First-principles data

A vacancy on the oxygen sublattice (V_O) in breyite (CaSiO3) (2i site at (0.41, 0.38, 0.41)) was studied in HSE06 hybrid DFT (remark: further charges may be stable), where its ε(0/2+) − Ev equals 3.32 eV and its Ec − ε(0/2+) equals 3.28 eV. Within r2SCAN with HSE06 band edges, hydrogen in an interstitial position (H_i) in trirutile Ta2ZnO6 is found to have a no. of unpaired e⁻ (charge +1) of 0.00, a no. of unpaired e⁻ (charge 0) of 1 and a no. of unpaired e⁻ (charge -1) of 0.00. KHSO5·H2O (space group C2/c, #15) was studied in r2SCAN+rVV10, where its interlayer binding energy without relaxation of the isolated layer equals 50.1 meV/Å^2, its stacking period per layer in the parent crystal equals 9.00 Å and its min. interlayer contact length equals 1.58 Å. A neutral vacancy on the phosphorus sublattice (V_P) in Ga3CuP2Se2 (space group P-4m2, #115) (phosphorus-rich environment) was studied in r2SCAN meta-GGA, where its formation enthalpy equals 3.47 eV. Within r2SCAN meta-GGA, the (001) facet of V3GeN (space group Cmcm, #63) (V-terminated, with N beneath and, on the other side, VGe-terminated, with V beneath) is found to have a mean surface energy γ of 2.22 J m-2 and a half the trace of the mean surface stress tensor (tensile positive) of 4.1 N/m. A vacancy on the rubidium sublattice (V_Rb) in ScBaRbSi3O9 (space group P2_1/c, #14) was studied in r2SCAN with HSE06 band edges (remark: further charges may be stable), where its ε(1-/0) − Ev equals 1.55 eV and its Ec − ε(1-/0) equals 4.95 eV. Within r2SCAN meta-GGA, the (110) surface of YCu4Au (space group F-43m) (ending in half a plane of Cu over YCu2Au) is found to have a work function φ of 4.15 eV. The (101) facet of MgSrSbF (space group P4/nmm, #129) (Sr-terminated, with MgF beneath, from the bulk band edges) was studied in r2SCAN meta-GGA, where its IP equals 3.24 eV. Within r2SCAN with HSE06 band edges, Mn on Mg's site in Mg3WO6 (space group R-3) (in the growth that favours it most) (remark: further charges may be stable) is found to have a formation energy for EF in the middle of the band gap of -0.37 eV. Within r2SCAN with HSE06 band edges, thulium substituting for yttrium (Tm_Y) in Zr3Y4O12 (space group P-1, #2) (2i site at (0.3, 0.13, 0.61), under the growth conditions most favorable for the defect) is found to have an E_f(q = 0, EF = E_VBM) of 0.11 eV. The (001) facet of V4CaO8 (space group Cm, #8) (O-terminated, with O and V beneath) was studied in r2SCAN meta-GGA, where its work function φ equals 5.11 eV. BeCd3O4 (space group Pmn2_1, #31) was studied in r2SCAN meta-GGA, where its nearest-neighbour bond length d(Be–O) equals 1.64 Å and its nearest-neighbour bond length d(Cd–O) equals 2.17 Å. C on O's site next to interstitial F in monoclinic ZrO2 (space group P21/c) was studied in PBE0 (remark: C_O–F_i(+3) can rearrange into a lower defect; C_O–F_i(+2) can rearrange into a lower defect; C_O–F_i can rearrange into a lower defect), where its ε(2+/3+) − Ev equals 3.36 eV. The (010) facet of TiZrO4 (space group P2/c, #13) (terminated by 2 O, with Zr beneath, from the bulk band edges) was studied in HSE06 hybrid DFT, where its IP equals 8.97 eV. Within r2SCAN meta-GGA, the (110) facet of orthorhombic GaAgS2 (AgS-terminated, with Ag beneath) is found to have a Δz of surface S (positive away from the slab center) of 0.19 Å and a Δz of surface Ag (positive away from the slab center) of -0.50 Å. Manganese substituting for antimony (Mn_Sb) in Cd2K3SbO6 (space group C2/m, #12) was studied in r2SCAN with HSE06 band edges, where its no. of unpaired e⁻ (charge -1) equals 3. Calcium substituting for silver (Ca_Ag) in alpha-AgI3O8 (2b (0.5, 0, 0.03), μi set by the competing phases the host would decompose into) was studied in r2SCAN with HSE06 band edges (remark: further charges may be stable), where its E_f(q = +1, EF = E_VBM) equals -0.75 eV. The (10-10) facet of CdSe (space group P6_3mc, #186) (CdSe-terminated, with Cd2Se2 beneath, from the bulk band edges) was studied in HSE06 hybrid DFT, where its conduction band minimum below the vacuum level equals 4.84 eV. Experimentally, CdSe (wurtzite, P63mc) has an electron affinity of 4.95 eV (300 K). Interstitial H in CdZnS2 (space group Pna21) was studied in DD-RSH-CAM, where its ε(1-/1+) − Ev equals 2.61 eV and its Ec − ε(1-/1+) equals 0.72 eV. Within HSE06 hybrid DFT, interstitial H in SmOF (space group R-3m) (remark: 4f levels left out) is found to have an ε(1-/1+) − Ev of 3.72 eV and an Ec − ε(1-/1+) of 2.52 eV. Within HSE06 hybrid DFT, the (11-212) surface of SrNi(SeO4)2 (space group R-3) (ending in O (out of SrNiSe2O6) over O, SrNiSe2O5 (out of SrNiSe2O6) and O, from the bulk band edges) is found to have a conduction band minimum below the vacuum level of 3.96 eV. The (010) surface of HfAu3 (space group Pmmn) (ending in 2 Au over HfAu) was studied in r2SCAN meta-GGA, where its work function φ equals 5.01 eV. Gallium substituting for zinc neighboring sulfur substituting for oxygen (Ga_Zn–S_O) in wurtzite ZnO (space group P6_3mc, #186) was studied in HSE06 hybrid DFT, where its complex binding energy ((Ga_Zn–S_O)[1+] from Ga_Zn[1+] + S_O[0], positive = bound) equals -0.18 eV. Antimony substituting for tin neighboring a vacancy on the tin sublattice (Sb_Sn–V_Sn) in rutile SnO2 was studied in HSE06 hybrid DFT (remark: the host may rearrange around Sb_Sn–v_Sn(0); Sb_Sn–v_Sn can rearrange into a lower defect; v_Sn(0) can rearrange into a lower defect; the host may rearrange around v_Sn(0); v_Sn can rearrange into a lower defect), where its complex binding energy (EF = Ev + Eg/2, positive = bound) equals 0.61 eV and its complex binding energy (neutral defects, positive = bound) equals 2.04 eV. Within r2SCAN meta-GGA, diffusion of sulfur-site oxygen via sulfur vacancies in ZnS (space group F-43m, #216) (zinc-blende, q=0) is found to have a ΔEm for 3D migration of 2.76 eV. Ca2SnI6 (space group P-31m) was studied in HSE06 hybrid DFT, where its calculated monolayer bandgap Eg equals 3.84 eV. Within HSE06 hybrid DFT, fluorine substituting for selenium (F_Se) in Ca5SeS4 (space group C2/m, #12) is found to have an ε(0/1+) − Ev of 3.18 eV and an Ec − ε(0/1+) of 0.05 eV. Within r2SCAN with HSE06 band edges, Co on Si's site in 3C-SiC (space group F-43m) is found to have an emission linewidth at 300 K for hole capture by the 0 charge state of 0.37 eV. AgZn2InS4 (space group I-42m) was studied in r2SCAN meta-GGA, where its nearest-neighbour bond length d(Zn–S) equals 2.35 Å, its nearest-neighbour bond length d(In–S) equals 2.47 Å and its nearest-neighbour bond length d(Ag–S) equals 2.53 Å. Within r2SCAN+rVV10, MnTeSe4 (space group C2/m, #12) is found to have an exfoliation energy normalised by in-plane area of 20.0 meV/Å^2, a per-atom exfoliation energy of 82 meV/atom, an exfoliation energy for a more favorable stacking order of 20.6 meV/Å^2, a single-layer work function Φ of 5.28 eV and a net moment μ_net of the free-standing layer of 3 μB per formula unit. Within r2SCAN meta-GGA, the (101) facet of MnZrSi (space group Pnma, #62) (ZrSi-terminated, with Zr beneath) is found to have a sphere-integrated magnetisation of the outermost manganese atoms of 3.56 μ_B. AgTeF5 (space group Pnma) was studied in r2SCAN+rVV10, where its vertical distance between the top and bottom atoms of a layer equals 6.36 Å, its stacking period per layer in the parent crystal equals 8.13 Å and its min. interlayer contact length equals 2.84 Å.